When the (001) surface of Hf3Nb2C3N2 (I4/mmm) (11.3 Å film) is calculated with HSEsol, the density of states within about 0.2 eV of the Fermi energy is 0.277 states/eV per atom. We ran PBEsol+DMFT on a neutral antimony-on-palladium antisite defect (Sb_Pd) (site 1 of 4) in Cr2Pd9Sb (P4/mmm, #123) (simulation box of 24 atoms) and found that its largest screened d-shell local moment in the paramagnetic phase is 4.298 Bohr magnetons and its max. d-shell μ_inst is 4.392 Bohr magnetons. When AsBaP2 (P-1, #2) is calculated with HSE06, the average distance from As to its 2 nearest neighbors is 2.313 angstrom. When bismuth incorporated on the tin sublattice (Bi_Sn) (next to 6 S) in S2SnTe2Zr (P3m1, #156) (1 in every 8 substituted) is calculated with r2SCAN+D3(BJ), the cell parameter a is 3.858 angstrom, the c is 25.43 angstrom, the mean dopant-site bond length (CN = 6) is 2.790 angstrom and the change in cell volume per atom is 0.366 %. When strontium incorporated on the lutetium sublattice (Sr_Lu) in CuLuO2 (P6_3/mmc, #194) (1 in every 8 substituted) is calculated with PBEsol, the calculated widest gap in the density of states around E_F is 2.382 eV and the calculated energy separation between the highest filled and lowest empty states is 0.000 eV. When a sheet of ZrSn2Se6 is calculated with LDA, the calculated widest gap in the density of states around E_F is 0.240 eV and the calculated energy separation between the highest filled and lowest empty states is 0.240 eV. We ran PBEsol on arsenic incorporated on the silicon sublattice (As_Si) (site 2 of 4) in HfMo3Si8Ti4 (Pmm2, #25) (1 in every 16 substituted) and found that its density of states within about 0.4 eV of the Fermi energy is 0.571 states/eV per atom. We ran PBEsol on iridium incorporated on the ruthenium sublattice (Ir_Ru) in Rh2RuTa (P4/mmm, #123) (1 in every 8 substituted) and found that its energy of substitution is -0.7 eV. We ran rVV10 on HgB2C8N8 (P-3m1) (remark: doubtful) and found that its harmonic mean of the directional hole effective masses is 3.646 m_0. When Pu2Pt (Pnma) is calculated with PBEsol, the magnetic moment is 3.9 μB/atom. We ran HSE06 on S3SbSc4 (P6_3/mmc, #194) and found that its density of states within about 0.4 eV of the Fermi energy is 0.396 states/eV per atom. When AuBa6PdPt2 (R3, #146) is calculated with optPBE-vdW, the density of states within about 0.4 eV of the Fermi energy is 0.622 states/eV per atom.